Simulation summary

Crystal & Space group & Case & Method & Remark & Result \\
\hline
BAlAsSb & Pmm2 & neutral $\mathrm{Sb_{As}}$ center, 32-atom cell & PBE & - & DOS within ~0.4 eV of E$_{F}$ 0.093 states/eV per atom \\
(100) Ga$_{2}$AlAsSb$_{2}$ surface & Imm2 & 4.3 Å film & PBE & - & surface energy 0.42 J/m^2 \\
FeI2 & P-3m1 & neutral I vacancy, 24-atom cell, I-rich & PET-OMat-S (machine-learned potential) & doubtful: it includes the strain energy of another functional's geometry & formation enthalpy 0.49 eV \\
Pt$_{3}$PdSi$_{4}$ & Pm & neutral $\mathrm{V_{Pt}}$ center (site 1 of 3), 32-atom cell & PBE & - & DOS within ~0.4 eV of E$_{F}$ 0.258 states/eV per atom \\
WC-type NbN & P-6m2 & (11-20) surface, 10.4 Å film & vdW-DF & - & DOS within ~0.2 eV of E$_{F}$ 0.474 states/eV per atom \\
(001) rock-salt cesium chloride surface & Fm$\bar{3}$m & 7.1 Å film & r2SCAN & - & electron affinity χ 0.64 eV \\
ZrSi$_{2}$N$_{4}$ & Pm & - & GFN1-xTB (tight binding) & - & mean atomic volume 12.6 Å^3/atom \\
HfZrCN & R3m & $\mathrm{Na_{Hf}}$ center, 1 in 7 & PBE & - & DOS within ~0.4 eV of E$_{F}$ 0.193 states/eV per atom \\
Sn$_{2}$GeSiO$_{8}$ & I$\bar{4}$ & neutral $\mathrm{V_{Sn}}$ center (8-fold site), 24-atom cell, from the pure elements & PBE+D3(BJ) & doubtful: it includes the strain energy of another functional's geometry & formation enthalpy 11.13 eV \\
orthorhombic Ag$_{3}$Sn & - & $\mathrm{Pd_{Ag}}$ center (site 1 of 2), 1 in 24 & PBEsol & - & lattice parameter a 4.757 Å; b 5.925 Å; length of lattice vector c 5.117 Å; average of the 12 shortest interatomic distances from the doping site 2.920 Å; change in average atomic volume -0.712 % \\
chalcopyrite MgSiN2 & I-42d & neutral Si vacancy, 32-atom cell & r2SCAN & - & net spin magnetic moment per cell 4 Bohr magnetons; highest spin magnetic moment among all atomic sites 0.576 Bohr magnetons \\
HZO (HfZrO$_{4}$) & C2/m & free-standing 2D crystal, 2 layers & PBE+D3(BJ) & doubtful & directionally averaged hole effective mass (harmonic mean) 2.373 m₀ \\
(11$\bar{2}$0) NiAs-type chromium monotelluride surface & - & 6.0 Å film & PBEsol & - & total magnetic moment per atom 1.86 μB/atom \\
In2GaP2Bi & P3m1 & - & LDA & - & DOS within ~0.4 eV of E$_{F}$ 0.071 states/eV per atom \\
HfTiSi$_{2}$ & Pmc2$_{1}$ & neutral $\mathrm{V_{Ti}}$ center, 32-atom cell, from the pure elements & PBE & doubtful: it includes the strain energy of another functional's geometry & formation enthalpy 3.39 eV \\
niobium disulfide (NbS$_{2}$) & P$\bar{3}$m1 & free-standing 2D crystal, 1 layer & PBE+D2 & - & DOS within ~0.2 eV of E$_{F}$ 0.595 states/eV per atom \\